Within r2SCAN+rVV10, a (110)-oriented surface of MgGeAs$_2$ (space group #122) is found to have a surface energy of 0.79 J/m². Within DFT-HSE06, gamma-LiAlSiO$_4$ is found to have a theoretical least direct gap of 7.10 eV.